First-principles data

When wurtzite GaN with 25% Sc on the cation sublattice (fully relaxed, single Ga36Sc12N48 SQS, single domain) is calculated with r2SCAN+rVV10 (remark: not checked against measurements), the C11 is 302 GPa, the C12 is 143 GPa, the C13 is 121 GPa, the C33 is 269 GPa and the C44 is 81 GPa.
We ran PBEsol on HSE06 geometries on a zinc divacancy in ZnGaInO4 in P2/m (row-wise ordering of Ga and Zn, pseudo-C1 defect with charge q = -1 and electron spin S = 1/2) and found that its sum of Ga atomic spin populations is 0.00 electrons, its sum of In atomic spin populations is 0.01 electrons, its sum of O atomic spin populations is 0.99 electrons and its sum of Zn atomic spin populations is 0.00 electrons.
When Sr3Ag2 in R-3 (r2SCAN structure) is calculated with r2SCAN + Boltzmann transport with a constant relaxation time (remark: this method missed its lab check on Hall coefficients for a constant mean free path), the ordinary Hall coefficient for B ∥ a and ω_cτ ≪ 1 at 295 K (R_H < 0 for electrons) is -4.74 ×10⁻¹⁰ m³/C, the ordinary part of the weak-field Hall coefficient at 295 K for H//c (R_H < 0 if electron-like) is -2.60 ×10⁻¹⁰ m³/C and the direction-averaged ordinary low-field Hall coefficient R_H at 295 K (negative for electrons) is -4.03 ×10⁻¹⁰ m³/C.
When Zr on Mo's site in free-standing monolayer 2H-MoSe2 is calculated with rev-vdW-DF2 (remark: a lower bound, as the guest's own compounds aren't counted; not checked against measurements), the defect formation energy in the neutral charge state, Mo-rich limit, hcp Zr reference is -0.49 eV and the defect formation energy in the neutral charge state, Se-rich limit, hcp Zr reference is -2.34 eV.